First-principles data

When octylphosphonic acid adsorbed on amorphous HfO$_2$ with 6.7 OH/nm² (2.39 nm² surface unit cell, gas-phase pressure of 10 Pa) is calculated with transition-state theory on optB88-vdW//r²SCAN+rVV10 (remark: not checked against measurements; one patch of a glass that a learned potential made), the log10(θ) at adsorption-desorption equilibrium for the intact molecule, 250 °C, reactions ignored is 0.0.
When the reaction [CHO2]* + Mo(CO)6 → [CHO2]Mo(CO)5* + CO at a full inhibitor layer of HCOOH (bound by HCOOH → CHO2* + ½ H2; 5.6 per nm²), less one molecule per cell, on clean (100) surface of TiN (slab cell with a surface area of 1.78 nm²) is calculated with optB88-vdW//r²SCAN+rVV10 (remark: not checked against measurements; from a constrained structure, not a true saddle), the transition-state energy relative to the separated reactants is 0.63 eV.
When the reaction [C4H9S]* + SiH3(NSi2H6) → NSi2H6* + [C4H9S]SiH3 at a full inhibitor layer of butanethiol (bound by BuSH → C4H9S* + ½ H2; 6.1 per nm²), less one molecule per cell, on bare Cu(111) (1.48 nm² cell) is calculated with r²SCAN+rVV10 (remark: not checked against measurements; an unconfirmed saddle; other bonds change too), the transition-state energy relative to the separated reactants is 1.55 eV and the activation energy from the adsorbed state is 2.02 eV.
When tris(dimethylamino)silane adsorbed on a full inhibitor layer of aniline (bound by aniline → C6H6N* + ½ H2; 2.7 per nm²) on clean W(110) (slab cell with a surface area of 1.48 nm²) is calculated with rev-vdW-DF2//r²SCAN+rVV10 (remark: not checked against measurements), the ΔE$_{ads}$ for the molecularly adsorbed state (negative = stable) is -0.73 eV.
When the reaction Ru(acac)2(CO)2 → Ru(acac)2(CO)* + CO (Ru(acac)2(CO)2 = bis(acetylacetonato)dicarbonylruthenium) at a full inhibitor layer of acetic acid (bound by AcOH + OH* → C2H3O2* + H2O; 0.7 per nm²) on methylated amorphous SiO2 (a model of SiOCH), with 2.8 Si-CH3 and 1.4 OH per nm² (1.45 nm² cell, gas at 10 Pa) is calculated with transition-state theory on rev-vdW-DF2//r²SCAN+rVV10 (remark: not checked against measurements; crowded by its periodic images; one patch of a glass that a learned potential made; the slab may have a lower form; with estimated vibrations), the log10 of the forward rate constant from the adsorbed state (s⁻¹) at 250 °C is -10.0.
When the reaction [C4H9S]* + MoO2Cl2 → Cl* + [C4H9S]MoO2Cl at a full inhibitor layer of butanethiol (bound by BuSH → C4H9S* + ½ H2; 5.7 per nm²), less one molecule per cell, on (2×2)-O/Ru(0001) with 1/4 ML of O at hcp sites (1.76 nm² surface unit cell, gas-phase pressure of 10 Pa) is calculated with transition-state theory on r²SCAN+rVV10 (remark: not checked against measurements; the reference layer relaxed to a lower form; with estimated vibrations), the Arrhenius desorption energy E$_{des}$ of the gaseous product, T = 400 °C is 1.64 eV, the log10 of the prefactor of desorption of the gaseous product in s⁻¹ at 400 °C is 18.8 and the log10 of the rate coefficient for desorption of the gaseous product in s⁻¹ at 400 °C is 6.6.